{"compound": "CoNi", "space_group": "R-3m", "method": "DFT-PBEsol", "a-axis length [Å]": 2.440, "c-axis lattice parameter [Å]": 12.05, "density ρ [g/cc]": 9.427, "mean nearest-neighbor separation [Å]": 2.440}
{"compound": "Co2NiCu", "space_group": "R3m, #160", "system": "+2.4% biaxial strain in the (10-10) plane", "method": "DFT-PBEsol", "a-axis length [Å]": 2.443, "c-axis lattice parameter [Å]": 24.84, "density ρ [g/cc]": 9.139, "mean nearest-neighbor separation [Å]": 2.436, "minimum first-shell distance around Ni [Å]": 2.443, "longest Ni bond length in the first coordination shell [Å]": 2.565}
{"compound": "In2ZrN2S2", "space_group": "P-6m2, #187", "system": "at 4 GPa", "method": "DFT-PBE", "a-axis length [Å]": 3.541, "c-axis lattice parameter [Å]": 11.30, "density ρ [g/cc]": 5.586, "mean nearest-neighbor separation [Å]": 2.398, "minimum first-shell distance around Zr [Å]": 2.045, "longest Zr bond length in the first coordination shell [Å]": 2.045}
{"compound": "YInGa6N8", "space_group": "C2/m", "method": "DFT (r2SCAN)", "a-axis length [Å]": 9.586, "b [Å]": 4.517, "c-axis lattice parameter [Å]": 8.876, "density ρ [g/cc]": 7.153, "mean nearest-neighbor separation [Å]": 2.069, "β (conventional cell) [degrees]": 117.5}
{"compound": "YCu4Al8", "space_group": "I4/mmm, #139", "system": "-3% uniaxial strain along [110]", "method": "DFT-PBE", "a-axis length [Å]": 8.729, "c-axis lattice parameter [Å]": 5.194, "density ρ [g/cc]": 4.693, "mean nearest-neighbor separation [Å]": 2.614, "minimum first-shell distance around Al [Å]": 2.539, "longest Al bond length in the first coordination shell [Å]": 3.218, "expt.": "unstrained YCu4Al8 (Mn12Th type, I4/mmm): a = 8.748, c = 5.146 Å"}
{"compound": "HfZrVN3", "space_group": "P3m1, #156", "method": "DFT-PBEsol", "remark": "doubtful", "a-axis length [Å]": 3.125, "c-axis lattice parameter [Å]": 7.484, "density ρ [g/cc]": 9.514, "mean nearest-neighbor separation [Å]": 2.165}
{"compound": "TiWO5", "space_group": "Amm2, #38", "method": "DFT (LDA)", "a-axis length [Å]": 3.742, "b [Å]": 3.780, "c-axis lattice parameter [Å]": 12.55, "density ρ [g/cc]": 5.830, "mean nearest-neighbor separation [Å]": 1.874}
{"compound": "HfNbN2", "space_group": "C2/m", "method": "DFT-PBE", "a-axis length [Å]": 12.24, "b [Å]": 3.066, "c-axis lattice parameter [Å]": 5.321, "density ρ [g/cc]": 11.05, "mean nearest-neighbor separation [Å]": 2.231, "β (conventional cell) [degrees]": 115.7}
{"compound": "umangite (Cu3Se2)", "method": "DFT-PBEsol", "a-axis length [Å]": 6.209, "c-axis lattice parameter [Å]": 4.327, "density ρ [g/cc]": 6.939, "mean nearest-neighbor separation [Å]": 2.410, "minimum first-shell distance around Se [Å]": 2.389, "longest Se bond length in the first coordination shell [Å]": 2.496, "expt.": "a = 6.402, c = 4.276 Å (umangite, tetragonal), density 6.604 g/cm³ (umangite, tetragonal, 298 K, natural mineral)"}
{"compound": "Co4Hf4Si7", "space_group": "I4/mmm, #139", "system": "-1% uniaxial strain along [001]", "method": "DFT-PBEsol", "a-axis length [Å]": 12.76, "c-axis lattice parameter [Å]": 4.938, "density ρ [g/cc]": 9.465, "mean nearest-neighbor separation [Å]": 2.446, "minimum first-shell distance around Hf [Å]": 2.692, "longest Hf bond length in the first coordination shell [Å]": 3.510, "expt.": "unstrained Co4Hf4Si7 (Co4Zr4Ge7 type, I4/mmm): a = 12.73, c = 5.02 Å"}
{"compound": "TiTaMo6", "space_group": "P4/mmm", "method": "DFT-PBE", "a-axis length [Å]": 4.493, "c-axis lattice parameter [Å]": 6.356, "density ρ [g/cc]": 10.41, "mean nearest-neighbor separation [Å]": 2.749, "minimum first-shell distance around Ti [Å]": 2.745, "longest Ti bond length in the first coordination shell [Å]": 2.745}
{"compound": "Hf2VS6", "space_group": "C2/m, #12", "system": "+1.2% biaxial strain in the (010) plane", "method": "PBE+D3(BJ)", "a-axis length [Å]": 13.06, "b [Å]": 3.469, "c-axis lattice parameter [Å]": 8.358, "density ρ [g/cc]": 5.462, "mean nearest-neighbor separation [Å]": 2.455, "minimum first-shell distance around V [Å]": 2.407}